Compound & System & Functional & Remark & E_A (Arrhenius) for volatile product desorption at 250 °C [eV] & log10 k in s⁻¹ for the product desorption step at 250 °C \\
\hline
amorphous SiO2 with 4.1 OH/nm² & reaction O-H* + Hf(NMe2)4 → O-Hf(NMe2)3* + HNMe2 (Hf(NMe2)4 = tetrakis(dimethylamido)hafnium) at a full inhibitor layer of 2,2,6,6-tetramethyl-3,5-heptanedione (enol) (bound by Hthd + OH* → C11H19O2* + H2O; 1.4 per nm²), less one molecule per cell,, 10 Pa gas pressure, 1.45 nm² cell & transition-state theory on ωB97M-V//r2SCAN+rVV10 & not checked against measurements; one patch of a glass that a learned potential made; other bonds change too; the slab has a lower form; with estimated vibrations & 1.99 & -2.4 \\
amorphous Si3N4 surface with 4.3 NH2 nm⁻² and 4.3 NH nm⁻² & reaction C5H7O2* + H2O → Hacac + OH* at a full inhibitor layer of acetylacetone (enol) (bound by Hacac + NH2* → C5H7O2* + NH3; 3.4 per nm²), 10 Pa gas pressure, 1.16 nm² cell & transition-state theory on ωB97M-V//r2SCAN+rVV10 & r2SCAN+rVV10 missed its lab check on layers' densities and losses; its edge-sharing tetrahedra may be unusually reactive; one patch of a glass that a learned potential made; the slab has a lower form & 0.55 & 12.5 \\
amorphous Al2O3 with 7.2 OH/nm² & reaction O-H* + SiMe2(nBu)(NMe2) → O-SiMe2(nBu)* + HNMe2 (SiMe2(nBu)(NMe2) = butyl(dimethylamino)dimethylsilane), 10 Pa gas pressure, 2.22 nm² cell & transition-state theory on rev-vdW-DF2//r2SCAN+rVV10 & not checked against measurements; one patch of a glass that a learned potential made; the slab has a lower form & 0.26 & 13.0 \\
amorphous HfO2 with 6.7 OH/nm² & reaction O-H* + Ru(EtCp)2 → O-Ru(EtCp)* + EtCpH (Ru(EtCp)2 = bis(ethylcyclopentadienyl)ruthenium) at a full inhibitor layer of butanethiol (bound by BuSH + OH* → C4H9S* + H2O; 3.3 per nm²), less one molecule per cell,, 10 Pa gas pressure, 1.19 nm² cell & transition-state theory on optB88-vdW//r2SCAN+rVV10 & not checked against measurements; one patch of a glass that a learned potential made; with estimated vibrations & 1.71 & 2.2 \\